Simulation summary

Y4PdS2 (yttrium palladium sulfide) (space group Cmcm) / r2SCAN / average Bader charge of Y 1.53 e / average Bader charge of Pd -2.67 e / average Bader charge of S -1.72 e
LiBeH3 (lithium beryllium hydride) (space group P-1) / r2SCAN shifted to the HSE06 gap / refractive index (589 nm, nearly ⊥ ab plane) 1.75 / n (λ = 589 nm, E at 13° to a) 1.78 / index of refraction at 10° to the b-axis for a wavelength of 589 nm 1.78
Sr-Au-Al compound Sr2Au2Al3 (space group C2/m) / r2SCAN / unscreened intraband plasma energy 4.33 eV / lowest unscreened intraband plasma energy over electric-field directions 3.39 eV / ħω of the lowest plasmon 12.06 eV / plasmonic figure of merit −ε′/ε″ at 633 nm 0.32 / solar absorptance of an opaque sample 41 % / visible transmittance T_vis at a film thickness of 10 nm 29 %
SrPt3Ga4 (space group P4/mmm) / r2SCAN / unscreened intraband plasma energy 5.76 eV / lowest unscreened intraband plasma energy over electric-field directions 4.39 eV / ħω of the lowest plasmon 13.71 eV / plasmonic figure of merit −ε′/ε″ at 633 nm 1.1 / solar absorptance of an opaque sample 29 % / visible transmittance T_vis at a film thickness of 10 nm 36 %
Y-Pt-Sn compound YPt2Sn (space group Cmcm) / r2SCAN / spectral extent of optical hyperbolicity 0.00 eV / mean ε2 over 800–2500 nm (interband only, no Drude term) 32
YMg6Ag6 (space group Immm) / r2SCAN / real relative permittivity (n² − k²) at 633 nm -15 / Im(ε) at 633 nm 7.4
RbCuNpS3 (space group Cmcm) / r2SCAN / size of the spin moment per neptunium atom with spin-orbit interaction included 2.82 μB / net spin moment with SOC 2.88 μB per formula unit
Sr-Sc-Zn compound SrSc2Zn9 (space group R-3m) / r2SCAN / volume-normalized absorption cross section of a small nanosphere in water (400–700 nm) 19 μm²/μm³ / volume-normalized absorption cross section of a small nanosphere in water (700–1350 nm) 4.9 μm²/μm³